PBE+D3(BJ) predicts that a neutral S-site vacancy in ordered MoS₀.₅Se₀.₅Te [P3m1] (24 atoms per supercell) has an average outward breathing displacement of the defect's nearest neighbours of -0.001 Å and a largest displacement of a host atom of 0.100 Å.

PBE predicts that AuCuSn₂ [Imm2] has a DOS near E_F (about ±0.2 eV) of 0.339 states/eV per atom.

PBEsol gives the θ-tantalum nitride (11-20) surface [P-6m2] (t_film = 4.4 Å) a DOS near E_F (about ±0.2 eV) of 1.001 states/eV per atom.

LDA gives cesium hexachloropalladate(IV) [Fm-3m] an average electron effective mass of 0.63 m_0.

PBEsol gives a neutral B-site vacancy (site 1 of 3) in AlB₅N₆ [R3] (48 atoms per supercell) a net spin magnetisation per cell of 1.044 Bohr magnetons and a largest atomic spin magnetic moment of 0.233 Bohr magnetons.

r2SCAN+SOC predicts that the titanium diantimonide (101) surface [I4/mcm] (t_film = 8.7 Å) has a calculated E_gap of 0.00 eV.

PBE gives the Cd₃S₂Se (11-20) surface [P3m1] (t_film = 6.4 Å) a specific surface energy of 0.34 J/m².

RPBE predicts that the 4H-copper (0001) surface (t_film = 14.5 Å) has a WF of 4.74 eV. Experiment gives Cu (Fm-3m) a work function of 4.48 eV (approximate, photoelectric threshold).

PBEsol predicts that a neutral N-site vacancy (site 2 of 4) in ordered Ga₀.₇₅Al₀.₂₅N [P3m1] (+3% biaxial (0001) strain, 32-atom supercell, elemental reference states) has an E_f of 3.54 eV.

PBE predicts that a Zn dopant on an Al site (site 1 of 5) in ordered W₀.₅Mo₀.₅Al₅ [P312] (10% Zn substitution) (remark: doubtful) has a DOS near E_F (about ±0.4 eV) of 0.325 states/eV per atom.

PBEsol gives In₄AsN₃ [Pm-3m] a volumetric mass density of 7.817 g/cm^3, a mean nearest-neighbour (NN) spacing of 2.483 Å, an a-axis lattice constant of 4.965 Å, an average distance between N and its 6 nearest neighbours of 2.483 Å and an average distance between As and its 6 nearest neighbours of 2.483 Å.

PBEsol gives a Zn dopant on a Ga site in a sheet of ordered Al₀.₅Ga₀.₅Cl₃ (1 of 4 replaced) an a-axis lattice constant of 5.986 Å, a separation of the outermost nuclei along the surface normal of 2.718 Å, an average nearest-neighbor distance at the 6-coordinate dopant site of 2.410 Å and a per-atom area change ΔA/A_0 of 0.083 %.

PBEsol predicts that the double perovskite Ba₂LiOsO₆ (110) surface (t_film = 5.7 Å) has a DOS near E_F (about ±0.2 eV) of 0.548 states/eV per atom.

r2SCAN predicts that neutral P on the Nb site (site 7 of 8) in ordered NbAs₀.₃₇₅P₀.₆₂₅ [Cm] (32-site supercell, all Δμ = 0 relative to the elemental phases) has an E_f of 4.58 eV.

PET-MAD-S 1.6 (machine-learned potential) gives neutral Ge on the Si site in ordered Sn₀.₁₂₅Ge₀.₇₅Si₀.₁₂₅ [P3m1] (32-site supercell, all Δμ = 0 relative to the elemental phases) an E_f of -0.14 eV.

PBEsol+D3(BJ) gives the (11-20) surface of MgCd3ZnTe5 [R3m] (6.8 Å film) an electron affinity (EA) of 3.39 eV.

PBE predicts that the alpha-gallium(III) oxide (0001) surface [R-3c] (t_film = 4.5 Å) has an electron affinity (EA) of 3.92 eV. In experiments on Ga2O3 (C2/m), the electron affinity is 4 eV (approximate).

PBEsol predicts that the baddeleyite-type NbNO (001) surface (t_film = 5.1 Å) has a specific surface energy of 1.48 J/m².

r2SCAN predicts that F substituting for O (next to 1 Sc and 2 Ta) in ScTaO4 [I-4m2] (12.5% F) has an a-axis lattice constant of 4.000 Å, a unit cell dimension c of 10.16 Å, an average nearest-neighbor distance at the 3-coordinate dopant site of 2.213 Å and a change in cell volume per atom of 2.247 %.

LDA gives the ordered In₀.₇₅Ga₀.₂₅Sb (010) surface [Cm] (t_film = 11.6 Å) an E_vac − E_VBM of 4.70 eV.

revTPSS gives neutral Sb on the Te site in Sb₂Se₂Te [R3m] (+2% biaxial (0001) strain, 35-atom supercell, elemental reference states) (remark: doubtful: it includes the strain energy of another functional's geometry) an E_f of 0.71 eV.

LDA predicts that neutral interstitial O in Co₃NiSi₈ [I4/mmm] (24-site supercell, all Δμ = 0 relative to the elemental phases) (remark: doubtful) has an E_f of -1.24 eV.

PBEsol+D3 predicts that the (11-20) surface of CdHgSSe [R3m] (8.6 Å film) has an electron affinity (EA) of 4.71 eV.

PBEsol gives a Ga dopant on a Zn site (site 5 of 5) in CdZn₅S₃Se₃ [P3m1] (5% Ga substitution) (remark: doubtful: the moment doesn't fit the electron count, so bands are partly filled on this k-mesh) a net spin magnetisation per cell of 0.556 Bohr magnetons and a largest atomic spin magnetic moment of 0.122 Bohr magnetons.